First-principles data

Calculations on AgMnPO4 (space group P-1) with r2SCAN+U and HSE06 yield an optical dielectric constant of 3.28, an ionic part of the relative permittivity of 9.27, a refractive index of 1.81, a birefringence δ of 0.015, a normal-incidence reflectance below the band gap of 0.083 and an electronic polarizability volume of 8.88 Å³ per formula unit.

With r2SCAN and HSE06, we obtain for AgB2S4O16 (space group P-1, No. 2) an optical dielectric constant of 2.58, an ionic part of the relative permittivity of 2.54, a refractive index of 1.61, a birefringence δ of 0.207, a normal-incidence reflectance below the band gap of 0.054 and an electronic polarizability volume of 24.6 Å³ per formula unit.

With r2SCAN meta-GGA, we obtain for SrAlSiN3 (space group P2_1, No. 4) an optical dielectric constant of 4.56, an ionic part of the relative permittivity of 7.31, a refractive index of 2.14, a birefringence δ of 0.069, a normal-incidence reflectance below the band gap of 0.131 and an electronic polarizability volume of 9.50 Å³ per formula unit.

Calculations on Mg3Al14O24 (space group Cm) with r2SCAN meta-GGA yield an optical dielectric constant of 2.93, an ionic part of the relative permittivity of 5.40, a refractive index of 1.71, a birefringence δ of 0.010, a normal-incidence reflectance below the band gap of 0.069 and an electronic polarizability volume of 36.0 Å³ per formula unit.

With r2SCAN and HSE06, we obtain for ScRuSbO6 (space group P4_2nm, No. 102) an optical dielectric constant of 5.19, an ionic part of the relative permittivity of 12.6, a refractive index of 2.28, a birefringence δ of 0.167, a normal-incidence reflectance below the band gap of 0.152 and an electronic polarizability volume of 14.3 Å³ per formula unit.

With r2SCAN+U and PBEsol+U, we obtain for MnInO3 (space group P6_3/mmc, No. 194) an optical dielectric constant of 6.75, an ionic part of the relative permittivity of 13.9, a refractive index of 2.60, a birefringence δ of 0.061, a normal-incidence reflectance below the band gap of 0.197 and an electronic polarizability volume of 9.12 Å³ per formula unit.

Calculations on Y4AgBiS8 (space group R3m) with HSE06 hybrid DFT yield an optical dielectric constant of 5.67, a refractive index of 2.38, a birefringence δ of 0.062, a normal-incidence reflectance below the band gap of 0.167 and an electronic polarizability volume of 52.9 Å³ per formula unit.

Calculations on Zn2GeF8 (space group C2/m) with r2SCAN meta-GGA yield an optical dielectric constant of 2.34, an ionic part of the relative permittivity of 7.04, a refractive index of 1.53, a birefringence δ of 0.015, a normal-incidence reflectance below the band gap of 0.044 and an electronic polarizability volume of 9.22 Å³ per formula unit.

With r2SCAN and r2SCAN+rVV10, we obtain for La2TeS2 (space group P-3m1) an optical dielectric constant of 6.73, an ionic part of the relative permittivity of 8.09, a refractive index of 2.59, a birefringence δ of 0.007, a normal-incidence reflectance below the band gap of 0.197 and an electronic polarizability volume of 23.6 Å³ per formula unit.

With r2SCAN meta-GGA, we obtain for aluminogermanate sodalite Li4Al3Ge3O12I an optical dielectric constant of 2.66, an ionic part of the relative permittivity of 2.73, a refractive index of 1.63, a birefringence δ of 0.000, a normal-incidence reflectance below the band gap of 0.058 and an electronic polarizability volume of 28.3 Å³ per formula unit.

Calculations on BaCuV2O7 (space group Pnma, No. 62) with HSE06 hybrid DFT yield an optical dielectric constant of 3.76, a refractive index of 1.94, a birefringence δ of 0.111, a normal-incidence reflectance below the band gap of 0.102 and an electronic polarizability volume of 17.7 Å³ per formula unit.

With HSE06 hybrid DFT, we obtain for LaAsS3 (space group Pna2_1, No. 33) an optical dielectric constant of 7.49, a refractive index of 2.74, a birefringence δ of 0.084, a normal-incidence reflectance below the band gap of 0.216 and an electronic polarizability volume of 19.5 Å³ per formula unit.

With r2SCAN meta-GGA, we obtain for AgAsO4 (space group C2/c) an optical dielectric constant of 4.84, an ionic part of the relative permittivity of 2.47, a refractive index of 2.20, a birefringence δ of 0.333, a normal-incidence reflectance below the band gap of 0.140 and an electronic polarizability volume of 12.0 Å³ per formula unit.

Calculations on half-Heusler DyPtSb with HSE06 hybrid DFT yield an optical dielectric constant of 15.7, a refractive index of 3.97, a birefringence δ of 0.000, a normal-incidence reflectance below the band gap of 0.357 and an electronic polarizability volume of 14.0 Å³ per formula unit.

Calculations on Tl2P2S6 (space group Immm, No. 71) with r2SCAN meta-GGA yield an optical dielectric constant of 5.35, an ionic part of the relative permittivity of 14.2, a refractive index of 2.31, a birefringence δ of 0.246, a normal-incidence reflectance below the band gap of 0.157 and an electronic polarizability volume of 36.2 Å³ per formula unit.

With r2SCAN+U and HSE06, we obtain for Ca2NbMoO6 (space group C2/m, No. 12) an optical dielectric constant of 5.53, an ionic part of the relative permittivity of 21.4, a refractive index of 2.35, a birefringence δ of 0.077, a normal-incidence reflectance below the band gap of 0.163 and an electronic polarizability volume of 17.8 Å³ per formula unit.

With r2SCAN meta-GGA, we obtain for Ba3Ga3NbSi2O14 (space group P321) an optical dielectric constant of 3.38, an ionic part of the relative permittivity of 9.23, a refractive index of 1.84, a birefringence δ of 0.057, a normal-incidence reflectance below the band gap of 0.087 and an electronic polarizability volume of 34.7 Å³ per formula unit.

Calculations on Ga2TiO5 (space group P2_1, No. 4) with HSE06 hybrid DFT yield an optical dielectric constant of 4.02, a refractive index of 2.01, a birefringence δ of 0.025, a normal-incidence reflectance below the band gap of 0.112 and an electronic polarizability volume of 10.6 Å³ per formula unit.

Calculations on C6H8AgIN2 (space group P-1, No. 2) with HSE06 hybrid DFT yield an optical dielectric constant of 3.19, a refractive index of 1.79, a birefringence δ of 0.170, a normal-incidence reflectance below the band gap of 0.080 and an electronic polarizability volume of 20.8 Å³ per formula unit.

Calculations on NaNb3O8 (space group Pmmn, No. 59) with r2SCAN meta-GGA yield an optical dielectric constant of 3.96, an ionic part of the relative permittivity of 12.6, a refractive index of 1.99, a birefringence δ of 0.251, a normal-incidence reflectance below the band gap of 0.109 and an electronic polarizability volume of 20.2 Å³ per formula unit.

Calculations on CrBr2 (space group C2/m, No. 12) with r2SCAN+U+rVV10 and HSE06 yield an optical dielectric constant of 3.76, an ionic part of the relative permittivity of 2.25, a refractive index of 1.94, a birefringence δ of 0.245, a normal-incidence reflectance below the band gap of 0.102 and an electronic polarizability volume of 9.16 Å³ per formula unit.

Calculations on Ca3BiO3Cl3 (space group Pnma, No. 62) with HSE06 hybrid DFT yield an optical dielectric constant of 3.31, a refractive index of 1.82, a birefringence δ of 0.033, a normal-incidence reflectance below the band gap of 0.084 and an electronic polarizability volume of 20.7 Å³ per formula unit.

With r2SCAN+U and HSE06, we obtain for Mg2FeTa2O8 (space group C2/c, No. 15) an optical dielectric constant of 3.86, an ionic part of the relative permittivity of 10.1, a refractive index of 1.97, a birefringence δ of 0.076, a normal-incidence reflectance below the band gap of 0.106 and an electronic polarizability volume of 17.1 Å³ per formula unit.

Calculations on NaCa3RuO6 (space group R-3c, No. 167) with r2SCAN and HSE06 yield an optical dielectric constant of 4.33, an ionic part of the relative permittivity of 11.8, a refractive index of 2.08, a birefringence δ of 0.072, a normal-incidence reflectance below the band gap of 0.123 and an electronic polarizability volume of 17.1 Å³ per formula unit.

Calculations on CuGaSnS4 (space group I-4, No. 82) with HSE06 hybrid DFT yield an optical dielectric constant of 6.23, a refractive index of 2.50, a birefringence δ of 0.033, a normal-incidence reflectance below the band gap of 0.183 and an electronic polarizability volume of 23.4 Å³ per formula unit.

With HSE06 hybrid DFT, we obtain for Mn3Cr2Ge3O12 garnet an optical dielectric constant of 3.91, a refractive index of 1.98, a birefringence δ of 0.000, a normal-incidence reflectance below the band gap of 0.108 and an electronic polarizability volume of 25.7 Å³ per formula unit.

With HSE06 hybrid DFT, we obtain for Sn4OF6 (space group P2_12_12_1, No. 19) an optical dielectric constant of 3.32, a refractive index of 1.82, a birefringence δ of 0.014, a normal-incidence reflectance below the band gap of 0.085 and an electronic polarizability volume of 22.4 Å³ per formula unit.

With r2SCAN and r2SCAN+rVV10, we obtain for alpha-Bi2O2(SeO3) an optical dielectric constant of 4.79, a refractive index of 2.19, a birefringence δ of 0.123, a normal-incidence reflectance below the band gap of 0.139, an electronic polarizability volume of 16.8 Å³ per formula unit and a maximum polar-mode LO frequency ωLO of 820 cm⁻¹.

Calculations on TlC6OF5 (space group P-1, No. 2) with r2SCAN and r2SCAN+rVV10 yield an optical dielectric constant of 2.91, an ionic part of the relative permittivity of 2.16, a refractive index of 1.71, a birefringence δ of 0.297, a normal-incidence reflectance below the band gap of 0.068 and an electronic polarizability volume of 15.4 Å³ per formula unit.

Calculations on Sc2TeSe2 (space group Immm) with r2SCAN and r2SCAN+rVV10 yield an optical dielectric constant of 9.80, an ionic part of the relative permittivity of 10.9, a refractive index of 3.13, a birefringence δ of 0.348, a normal-incidence reflectance below the band gap of 0.266 and an electronic polarizability volume of 23.6 Å³ per formula unit.

Calculations on CsLiBr2 (space group P4/nmm) with r2SCAN and r2SCAN+rVV10 yield an optical dielectric constant of 2.80, an ionic part of the relative permittivity of 3.83, a refractive index of 1.67, a birefringence δ of 0.022, a normal-incidence reflectance below the band gap of 0.063 and an electronic polarizability volume of 11.5 Å³ per formula unit.

With r2SCAN+U and HSE06, we obtain for perovskite SmVO3 an optical dielectric constant of 4.79, an ionic part of the relative permittivity of 14.0, a refractive index of 2.19, a birefringence δ of 0.052, a normal-incidence reflectance below the band gap of 0.139 and an electronic polarizability volume of 7.75 Å³ per formula unit.